Relaxed structures from a DFT study of the reaction GeCl3* → GeCl2* + Cl* (decomposition of an adsorbed fragment; the group's Cl moves to a surface Ge atom that is two bonds from its site, and its Ge atom bonds to a surface Ge atom that is bonded to its site) at neighbouring atoms of two dimers in one row (Ge-GeCl3 and Ge-Cl) on otherwise clean Ge(001)-2×1

They can include metastable forms and reference structures, such as a clean host or a free molecule. Learned potentials proposed many of the starting structures, and made any amorphous part.

A slab (Cl4Ge113H32), relaxed in r2SCAN+rVV10 with the first 64 atoms held:
149
Lattice="16.001 0 0 0 16.001 0 0 0 25" pbc="T T F"
H 2 0.829 6
H 6 0.829 6
H 10.001 0.829 6
H 14.001 0.829 6
H 2 3.171 6
H 6 3.171 6
H 10.001 3.171 6
H 14.001 3.171 6
H 2 4.829 6
H 6 4.829 6
H 10.001 4.829 6
H 14.001 4.829 6
H 2 7.171 6
H 6 7.171 6
H 10.001 7.171 6
H 14.001 7.171 6
H 2 8.83 6
H 6 8.83 6
H 10.001 8.83 6
H 14.001 8.83 6
H 2 11.172 6
H 6 11.172 6
H 10.001 11.172 6
H 14.001 11.172 6
H 2 12.83 6
H 6 12.83 6
H 10.001 12.83 6
H 14.001 12.83 6
H 2 15.172 6
H 6 15.172 6
H 10.001 15.172 6
H 14.001 15.172 6
Ge 2 2 7
Ge 6 2 7
Ge 10.001 2 7
Ge 14.001 2 7
Ge 2 6 7
Ge 6 6 7
Ge 10.001 6 7
Ge 14.001 6 7
Ge 2 10.001 7
Ge 6 10.001 7
Ge 10.001 10.001 7
Ge 14.001 10.001 7
Ge 2 14.001 7
Ge 6 14.001 7
Ge 10.001 14.001 7
Ge 14.001 14.001 7
Ge 0 2 8.414
Ge 4 2 8.414
Ge 8.001 2 8.414
Ge 12.001 2 8.414
Ge 0 6 8.414
Ge 4 6 8.414
Ge 8.001 6 8.414
Ge 12.001 6 8.414
Ge 0 10.001 8.414
Ge 4 10.001 8.414
Ge 8.001 10.001 8.414
Ge 12.001 10.001 8.414
Ge 0 14.001 8.414
Ge 4 14.001 8.414
Ge 8.001 14.001 8.414
Ge 12.001 14.001 8.414
Ge 4.055 0.003 9.817
Ge 7.982 -0.001 9.823
Ge 12.067 0 9.82
Ge 15.995 0.003 9.817
Ge 4.013 4.001 9.829
Ge 7.938 4 9.831
Ge 12.011 3.994 9.823
Ge 15.937 4.001 9.823
Ge 4.06 7.999 9.823
Ge 7.985 8.006 9.834
Ge 12.057 8.003 9.828
Ge 15.995 7.998 9.822
Ge 4.011 12 9.825
Ge 7.941 11.998 9.825
Ge 12.024 12.002 9.817
Ge 15.943 12 9.822
Ge 2.032 0.002 11.147
Ge 10.032 0.011 11.137
Ge 1.965 4.006 11.148
Ge 1.969 11.996 11.149
Ge 9.984 11.988 11.133
Ge 9.973 4.007 11.153
Ge 2.034 8 11.151
Ge 10.032 7.997 11.165
Ge 6.017 0.016 11.318
Ge 14.041 0.011 11.314
Ge 5.97 4.014 11.34
Ge 13.965 4.001 11.324
Ge 6.02 7.989 11.333
Ge 14.034 7.984 11.314
Ge 5.973 11.99 11.33
Ge 13.974 11.996 11.324
Ge 2 2.002 12.535
Ge 10.008 1.994 12.546
Ge 1.995 6.002 12.547
Ge 9.974 5.994 12.545
Ge 1.998 10.001 12.544
Ge 2.003 14 12.532
Ge 10.009 13.993 12.501
Ge 9.977 10.024 12.551
Ge 5.988 2.006 12.793
Ge 14.008 2.002 12.783
Ge 6.002 6.005 12.823
Ge 13.973 5.993 12.787
Ge 5.957 9.989 12.794
Ge 14.007 9.982 12.766
Ge 5.952 14.01 12.759
Ge 14.034 14.013 12.76
Ge 8.056 14.038 14.048
Ge 3.905 1.876 14.136
Ge 11.929 1.88 14.133
Ge 0.086 2.129 14.129
Ge 8.072 2.177 14.135
Ge 0.057 5.858 14.117
Ge 8.111 5.906 14.123
Ge 11.89 6.135 14.131
Ge 11.934 9.772 14.107
Ge 8.06 9.948 14.093
Ge 0.071 10.122 14.118
Ge 0.093 13.868 14.126
Ge 3.898 14.126 14.142
Ge 11.944 14.169 14.071
Ge 3.906 6.139 14.151
Ge 3.893 9.85 14.162
Ge 11.273 11.974 14.847
Ge 0.987 0 14.914
Ge 9.027 0.089 14.937
Ge 3.008 4.009 14.923
Ge 10.996 4.002 14.897
Ge 0.95 7.984 14.89
Ge 3.006 11.987 14.928
Ge 8.804 12.012 15.212
Ge 8.851 7.954 15.283
Ge 0.61 4.001 15.743
Ge 8.62 4.037 15.738
Ge 0.603 11.991 15.743
Ge 11.423 15.996 15.744
Ge 3.375 0.004 15.754
Ge 3.322 7.988 15.775
Ge 11.386 7.975 15.814
Cl 6.052 9.691 17.245
Ge 7.466 8.031 17.303
Cl 8.579 12.189 17.376
Cl 6.172 6.285 17.482
Cl 8.468 8.196 19.2

A slab (Cl4Ge113H32), relaxed in r2SCAN+rVV10 with the first 64 atoms held:
149
Lattice="16.001 0 0 0 16.001 0 0 0 25" pbc="T T F"
H 2 0.829 6
H 6 0.829 6
H 10.001 0.829 6
H 14.001 0.829 6
H 2 3.171 6
H 6 3.171 6
H 10.001 3.171 6
H 14.001 3.171 6
H 2 4.829 6
H 6 4.829 6
H 10.001 4.829 6
H 14.001 4.829 6
H 2 7.171 6
H 6 7.171 6
H 10.001 7.171 6
H 14.001 7.171 6
H 2 8.83 6
H 6 8.83 6
H 10.001 8.83 6
H 14.001 8.83 6
H 2 11.172 6
H 6 11.172 6
H 10.001 11.172 6
H 14.001 11.172 6
H 2 12.83 6
H 6 12.83 6
H 10.001 12.83 6
H 14.001 12.83 6
H 2 15.172 6
H 6 15.172 6
H 10.001 15.172 6
H 14.001 15.172 6
Ge 2 2 7
Ge 6 2 7
Ge 10.001 2 7
Ge 14.001 2 7
Ge 2 6 7
Ge 6 6 7
Ge 10.001 6 7
Ge 14.001 6 7
Ge 2 10.001 7
Ge 6 10.001 7
Ge 10.001 10.001 7
Ge 14.001 10.001 7
Ge 2 14.001 7
Ge 6 14.001 7
Ge 10.001 14.001 7
Ge 14.001 14.001 7
Ge 0 2 8.414
Ge 4 2 8.414
Ge 8.001 2 8.414
Ge 12.001 2 8.414
Ge 0 6 8.414
Ge 4 6 8.414
Ge 8.001 6 8.414
Ge 12.001 6 8.414
Ge 0 10.001 8.414
Ge 4 10.001 8.414
Ge 8.001 10.001 8.414
Ge 12.001 10.001 8.414
Ge 0 14.001 8.414
Ge 4 14.001 8.414
Ge 8.001 14.001 8.414
Ge 12.001 14.001 8.414
Ge 4.017 0.001 9.834
Ge 7.945 0.002 9.837
Ge 12.002 0.005 9.835
Ge 15.933 0.001 9.827
Ge 4.049 3.994 9.813
Ge 7.983 4 9.82
Ge 12.073 3.993 9.813
Ge 15.988 3.998 9.82
Ge 4.007 8.003 9.817
Ge 7.949 8.003 9.819
Ge 12.042 8.008 9.807
Ge 15.946 8.003 9.822
Ge 4.057 12.003 9.822
Ge 7.986 11.995 9.835
Ge 12.053 11.996 9.834
Ge 15.985 12.002 9.826
Ge 2.027 3.996 11.144
Ge 10.04 3.959 11.119
Ge 10.005 8.024 11.11
Ge 2.028 12.004 11.148
Ge 1.964 15.997 11.147
Ge 9.968 0.002 11.183
Ge 1.971 8.001 11.15
Ge 10.027 12.01 11.178
Ge 13.963 0.001 11.333
Ge 6.011 3.972 11.306
Ge 14.035 3.989 11.322
Ge 5.97 8.012 11.307
Ge 13.982 8.01 11.328
Ge 6.019 12.021 11.33
Ge 14.026 12.015 11.331
Ge 5.977 15.997 11.347
Ge 10.056 6.002 12.419
Ge 1.99 1.998 12.535
Ge 2.005 5.995 12.531
Ge 1.995 10.002 12.537
Ge 1.993 14 12.546
Ge 9.97 2.014 12.582
Ge 9.972 9.968 12.557
Ge 9.964 14.006 12.569
Ge 5.933 5.989 12.716
Ge 5.994 2.001 12.813
Ge 13.98 2 12.8
Ge 14.025 5.996 12.766
Ge 5.951 10.008 12.771
Ge 14.006 10.013 12.79
Ge 6.01 14.004 12.823
Ge 13.971 14.01 12.803
Ge 8.097 5.966 13.86
Ge 0.074 1.869 14.129
Ge 3.898 2.13 14.132
Ge 11.924 5.827 14.064
Ge 3.904 5.868 14.134
Ge 0.095 6.126 14.126
Ge 0.088 9.878 14.133
Ge 3.895 10.141 14.141
Ge 8.037 10.092 14.086
Ge 11.918 10.222 14.133
Ge 3.91 13.869 14.139
Ge 11.883 13.88 14.147
Ge 0.067 14.132 14.13
Ge 8.07 1.883 14.185
Ge 11.898 2.145 14.154
Ge 8.101 14.098 14.155
Ge 10.974 0.014 14.913
Ge 0.986 3.994 14.917
Ge 3.021 8.002 14.923
Ge 11.259 8.013 14.893
Ge 0.983 12.011 14.921
Ge 3.003 15.998 14.919
Ge 8.941 4.029 15.095
Ge 8.758 7.966 15.088
Ge 8.845 12.053 15.343
Ge 0.612 0 15.743
Ge 0.618 7.999 15.748
Ge 3.38 4 15.756
Ge 11.418 4.036 15.775
Ge 3.374 12.007 15.766
Ge 11.386 12.033 15.808
Ge 8.604 15.988 15.753
Ge 7.87 7.192 17.248
Cl 7.934 4.883 17.331
Cl 7.835 11.904 17.297
Cl 5.733 7.519 17.389
Cl 8.7 7.673 19.162

A slab (Cl4Ge113H32), relaxed in r2SCAN+rVV10 with the first 64 atoms held:
149
Lattice="16.001 0 0 0 16.001 0 0 0 25" pbc="T T F"
H 2 0.829 6
H 6 0.829 6
H 10.001 0.829 6
H 14.001 0.829 6
H 2 3.171 6
H 6 3.171 6
H 10.001 3.171 6
H 14.001 3.171 6
H 2 4.829 6
H 6 4.829 6
H 10.001 4.829 6
H 14.001 4.829 6
H 2 7.171 6
H 6 7.171 6
H 10.001 7.171 6
H 14.001 7.171 6
H 2 8.83 6
H 6 8.83 6
H 10.001 8.83 6
H 14.001 8.83 6
H 2 11.172 6
H 6 11.172 6
H 10.001 11.172 6
H 14.001 11.172 6
H 2 12.83 6
H 6 12.83 6
H 10.001 12.83 6
H 14.001 12.83 6
H 2 15.172 6
H 6 15.172 6
H 10.001 15.172 6
H 14.001 15.172 6
Ge 2 2 7
Ge 6 2 7
Ge 10.001 2 7
Ge 14.001 2 7
Ge 2 6 7
Ge 6 6 7
Ge 10.001 6 7
Ge 14.001 6 7
Ge 2 10.001 7
Ge 6 10.001 7
Ge 10.001 10.001 7
Ge 14.001 10.001 7
Ge 2 14.001 7
Ge 6 14.001 7
Ge 10.001 14.001 7
Ge 14.001 14.001 7
Ge 0 2 8.414
Ge 4 2 8.414
Ge 8.001 2 8.414
Ge 12.001 2 8.414
Ge 0 6 8.414
Ge 4 6 8.414
Ge 8.001 6 8.414
Ge 12.001 6 8.414
Ge 0 10.001 8.414
Ge 4 10.001 8.414
Ge 8.001 10.001 8.414
Ge 12.001 10.001 8.414
Ge 0 14.001 8.414
Ge 4 14.001 8.414
Ge 8.001 14.001 8.414
Ge 12.001 14.001 8.414
Ge 4.018 0.004 9.821
Ge 15.95 0.003 9.82
Ge 4.061 3.999 9.822
Ge 7.986 3.996 9.827
Ge 12.051 3.999 9.831
Ge 15.988 3.998 9.826
Ge 4.016 7.997 9.823
Ge 7.965 8.006 9.842
Ge 12.017 8.003 9.828
Ge 15.947 7.998 9.821
Ge 4.049 12.003 9.817
Ge 7.962 12.002 9.812
Ge 12.048 12 9.818
Ge 15.99 12.004 9.817
Ge 7.955 15.997 9.835
Ge 12.025 15.999 9.819
Ge 1.975 0.006 11.146
Ge 2.033 4.002 11.148
Ge 1.973 7.996 11.148
Ge 2.025 12.004 11.149
Ge 10.003 11.998 11.123
Ge 10.005 0.009 11.159
Ge 10.019 3.984 11.162
Ge 10.003 7.976 11.191
Ge 5.971 0.021 11.325
Ge 13.98 0.023 11.317
Ge 6.024 3.99 11.327
Ge 14.028 3.996 11.324
Ge 5.976 7.984 11.321
Ge 13.979 7.979 11.321
Ge 6.008 12.013 11.32
Ge 14.022 12.009 11.306
Ge 2.001 2.003 12.541
Ge 1.999 5.999 12.545
Ge 1.996 10.001 12.531
Ge 9.958 10.03 12.532
Ge 1.998 14.005 12.535
Ge 9.943 13.975 12.515
Ge 9.968 1.987 12.564
Ge 10.004 5.973 12.561
Ge 14.052 10.009 12.744
Ge 6.013 2.005 12.814
Ge 13.986 2.004 12.802
Ge 5.991 5.989 12.787
Ge 13.99 5.982 12.793
Ge 5.94 9.994 12.755
Ge 5.971 14.022 12.77
Ge 14.039 14.013 12.755
Ge 11.957 9.992 14.046
Ge 0.081 1.877 14.127
Ge 8.104 1.914 14.146
Ge 3.916 2.138 14.136
Ge 11.898 5.792 14.106
Ge 3.915 5.86 14.141
Ge 8.09 5.918 14.098
Ge 0.076 6.124 14.127
Ge 0.095 9.867 14.135
Ge 8.028 9.974 14.063
Ge 3.892 10.128 14.136
Ge 3.905 13.879 14.131
Ge 0.092 14.14 14.137
Ge 11.943 14.076 14.082
Ge 8.059 14.19 14.074
Ge 11.905 2.207 14.154
Ge 3.011 0.012 14.92
Ge 10.886 0.132 14.916
Ge 0.988 4.002 14.92
Ge 3.009 7.988 14.921
Ge 0.985 12.004 14.914
Ge 11.063 12.025 15.031
Ge 11.308 7.925 15.147
Ge 8.52 12.075 15.206
Ge 8.86 3.939 15.345
Ge 8.727 7.978 15.286
Ge 8.519 0.009 15.749
Ge 0.612 7.99 15.749
Ge 0.616 0.013 15.751
Ge 3.38 3.997 15.765
Ge 11.404 4.018 15.837
Ge 3.377 12.008 15.752
Cl 7.767 12.147 17.244
Cl 7.791 3.953 17.269
Ge 10.173 8.16 17.286
Cl 10.45 10.105 18.225
Cl 10.243 6.656 18.828
